DFT results

compound, case, functional, remark, "lowest unoccupied level of the slab (after the step, with any gaseous product gone, relative to vacuum) [eV]"
"Ge(100)-(2×1), with one H on each dimer atom", "etch step (*Ge)2(*GeH)GeH + N2O(g) → (*Ge)2GeH-O-*GeH + N2(g) (N2O inserting O into the Ge-Ge dimer bond), 1.28 nm² cell", r2SCAN+rVV10, "its k-points omit Γ, so the gap may be too wide", -3.56
β-Si3N4(0001) with NH2 at 6.0 × 10¹⁴ cm⁻² and NH at 6.0 × 10¹⁴ cm⁻², "reaction N-SiH2(SiH3)* + NH3 → N-SiH2(NH2)* + SiH4 (co-reactant's ligand exchange; following N-H* + Si3H8 → N-SiH2(SiH3)* + SiH4; the grafted Si is bonded to one NH of the surface), simulation box cross-sectional area: 1.50 nm2", HSE06-D3(BJ)//r2SCAN+rVV10, -, -0.80